First-principles data

crystal; symmetry; system; theory; remark; result
4H-SiC(0001), with one OH on each top Si atom; -; ordered monolayer of the silanetriol C6H3F5O3Si (O-H* + R-Si(OH)3 → O-Si(OH)2R* + H2O, R = pentafluorophenyl), 3.49 molecules per nm², 2 per cell; rev-vdW-DF2; "this kind of calculation missed its lab check; on the hexagonally stacked one of this polytype's two terraces; the silanes aren't cross-linked"; d_SAM (top uncoated-surface atom to top adsorbate atom, excl. H) 6.5 Å
(101)-oriented alpha-cristobalite SiO₂ with a silanol number of 4.9 OH/nm2 (all single silanols); -; "reaction Sn-O-H* + SiH(NMe2)3 → Sn-O-SiH(NMe2)2* + HNMe2 (next cycle's ligand exchange; following O-H* + SnCl4 → O-SnCl3* + HCl and then O-SnCl3* + H2O → O-SnCl2(OH)* + HCl and then O-SnCl2(OH)* + H2O → O-SnCl(OH)2* + HCl and then O-SnCl(OH)2* + H2O → O-Sn(OH)3* + HCl; the grafted Sn is bonded to one O and one OH of the surface), 1.63 nm² cell"; HSE06-D3(BJ)//r2SCAN+rVV10; "r2SCAN+rVV10 missed its lab check on barriers; a lower path may exist; the barrier may be largely the molecule's release from another site; the starting surface has a lower form"; "reaction barrier with respect to the adsorbed initial state 0.54 eV; barrier height measured from the separated reactants -0.48 eV; reverse energy barrier from the product state before desorption 1.47 eV; effective activation barrier E_eff (maximum height of any state above any preceding state, desorption included) 0.68 eV"
initial transition state for cleaving the Si-Si bond of Si(OH)₃-Si(SiH₃)₃ (cluster model of Si) with aqueous HF; -; "3 further explicit waters, etchant at 1 mol/L, associative path; at this point: Si-F forms"; ωB97M-V/SMD//B3LYP-D4; -; "Wiberg bond order (WBO) of the silicon–silicon bond to the leaving group 0.85; charge of the central Si in Knizia's intrinsic atomic orbital scheme 1.59 e; IAO partial charge of the leaving silicon atom -0.26 e; WBI(Si–F, forming) 0.21"
vacancy-compensated HfO₂:Y (space group P42/nmc, 12.5 at.% Y on a cation basis, 3.12% of O sites empty, dopants successively filling neighboring cation planes ⊥ b of the polar phase); -; stress-free, Hf28Y4O62 cell; HSE06 hybrid DFT; "not checked against measurements; the tetragonal cell is distorted, and is tetragonal only on average"; "smallest of the three pseudocubic lattice parameters 5.116 Å; intermediate axis length of the pseudocubic unit cell 5.121 Å; longest pseudocubic lattice parameter 5.149 Å"
bixbyite In₂O₃; -; vacancy–magnesium defect pair (v_{O}–Mg_{In}), on the In site with 6 O neighbours at a mean 2.19 Å, net spin 1 μB at charge +2 and 0 μB at charge +1, in a metastable form at charge +1; HSE06 hybrid DFT; "the host also self-traps holes; such energies were too low in their lab check"; vertical optical ionization energy, hole to the valence band, initial charge state +2 1.59 eV
reaction Ir(C2H4)2(Cp)* → Ir(C2H4)(Cp)* + C2H4* on Ir(211) precovered with 7.7 NH per nm²; -; 1.82 nm² cell; optB88-vdW//rev-vdW-DF2; "the same calculation in rev-vdW-DF2 missed its lab check on clean surfaces' barriers; the barrier may be too high, as the path starts above the reactants' lowest state; the clean surface was searched harder than the layer; DFT didn't follow the whole path; the clean surface's value is doubtful"; ETS(covered) − ETS(clean), both relative to the gas phase 3.80 eV
Ta; Im3̄m; Cl interstitial at the 1/2⟨111⟩ screw dislocation, Burgers vector 1/2⟨111⟩, line along ⟨111⟩, one defect per 8.5 Å of line; RPBE on PBEsol geometries; the same calculation in r2SCAN missed its lab check; Eb to the dislocation, positive if attractive 0.64 eV
film of HfO₂ on SiO₂-covered Si(001); -; "O atom (bonded to 1 Si at 1.62 Å and 1 Al at 1.70 Å with an angle of 136°; bonded to the added Al; at the Si/SiO2 interface at the channel's upper face) at a Si dangling bond (backed by two Si and one O) with Al in place of the Si (charge 0; 0.7 Å into the Si from the Si/SiO2 interface at the channel's upper face) in a stack"; HSE06 hybrid DFT; one small model of the interface; ground-state intrinsic atomic orbital (IAO) charge on the oxygen atom -0.92 e
HfZrO4; Pc; Ga on Hf's site next to Ta on Hf's site, polar orthorhombic phase, Hf and Zr in alternate (001) planes, charge +1, spin 1/2, about C1 symmetry, nucleus: O with 2 Hf at 2.03 to 2.23 Å and 1 Zr at 2.15 Å, 2.61 Å from the atom with the most spin; DD-PBE0 on HSE06 geometries; a lower, rearranged state exists; "¹⁷O A_iso -14.2 MHz; A_dip(¹⁷O) (A∥ = A_iso + 2A_dip) -14.5 MHz; ¹⁷O quadrupole coupling constant 1.87 MHz; atomic spin population (Voronoi partitioning) 0.084 electrons"
monoclinic HfO₂; -; vacancy–carbon defect pair (v_{O}–C_{O}), on the O site with 4 Hf neighbours at a mean 2.20 Å and the O site with 3 Hf neighbours at a mean 2.08 Å, net spin 0 μB at charge +2 and 1 μB at charge +1, in a metastable form at charge +1; DD-r2SCAN; "it has rearranged away from the named sites; one charge is never the lowest (negative U); the host also self-traps holes; such values missed their lab check"; "photon energy of vertical emission on hole capture at charge +1, if radiative 3.47 eV; vertical optical ionization energy, hole to the valence band, initial charge state +2 6.11 eV"
gas-phase protolysis Ir(acac)3 + CH3OH → Ir(CH3O)(acac)2 + Hacac; -; Hacac: acetylacetone (enol), acac: acetylacetonate; r2SCAN-D4//ωB97X-D3(BJ); the same calculation in ωB97M-V missed its lab check on transition metals' reaction enthalpies; heat of reaction ΔH at 298 K 160.4 kJ mol⁻¹
gaseous CoCp(OH2); -; name: aqua(cyclopentadienyl)cobalt; binary-encounter-Bethe (BEB) theory on G0W0 levels//ωB97X-D3(BJ); not checked against measurements; "Maxwellian-averaged ionization rate coefficient at an electron temperature of 2 eV 1.9e-15 m³/s; Maxwellian-averaged ionization rate coefficient at an electron temperature of 3 eV 8.9e-15 m³/s; Maxwellian-averaged ionization rate coefficient at an electron temperature of 5 eV 3.9e-14 m³/s; Maxwellian-averaged ionization rate coefficient at an electron temperature of 10 eV 1.6e-13 m³/s"
As vacancy near the heterointerface of In₀.₅Ga₀.₅P grown pseudomorphically on GaAs(001); -; 4.9 Å into the GaAs from interface 1, at a site bonded to 4 Ga; HISS; "one site in one model; a metastable level in HSE06; the same calculation in HSE06 missed its lab check"; "ε(+3/+2) − E_VBM, GaAs 0.25 eV; ε(+2/+1) − E_VBM, GaAs 0.05 eV; ε(+1/0) − E_VBM, GaAs 1.00 eV; ε(0/-1) − E_VBM, GaAs 0.96 eV"
Al₃Ti; I4/mmm; suspended 0.47 nm diameter [110]-oriented nanowire, D022 structure, 6 atoms per repeat, as Al4Ti2, 300 K, current along the wire; PBEsol on rescaled r2SCAN geometries; "not checked against measurements; partly reconstructed from the ideal cut; another spin state competes"; "ballistic conductance for a Fermi level shift of -0.2 eV 1.11 G₀; ballistic conductance for a Fermi level shift of -0.1 eV 0.832 G₀; ballistic conductance for a Fermi level shift of +0.1 eV 1.21 G₀; ballistic conductance for a Fermi level shift of +0.2 eV 1.99 G₀"
rutile GeO2; P42/mnm; Sb on Ge's site next to a vacancy of O, in its lowest form at each charge; DD-r2SCAN; "the pair may not be bound; not checked against measurements"; "lowest principal value of the elastic dipole tensor for q = +3, EF = E_VBM (positive = expansive) 7.2 eV; P2 (principal elastic dipole components ordered P1 ≤ P2 ≤ P3, positive = expansive), q = +3, EF = E_VBM 24.2 eV; maximum eigenvalue of the elastic dipole tensor Pij for q = +3 and EF = E_VBM (positive = expansive) 25.4 eV"
bare W(110) slab; -; "surface W atom (bonded to 10 W, and to Cl of the adsorbate; level with the adsorbate-free surface's top heavy atom; one of 6 alike) beside reacted InCl3 (split into In (on W) and 3 × Cl (on W)), coverage 0.88 per nm²"; r2SCAN ΔSCF on r2SCAN+rVV10 geometries; "its lab check passed, but had no case like this; other products may be lower"; "W 4f7/2 core-level binding energy (CLBE, Fermi-level reference, aligned to one measured peak) 31.21 eV; XPS chemical shift of W 4f7/2 from the substrate component -0.19 eV; W 4f7/2 initial-state shift vs. the substrate line 0.01 eV; W 4f7/2 core-level shift from the substrate line (final-state part only) -0.20 eV"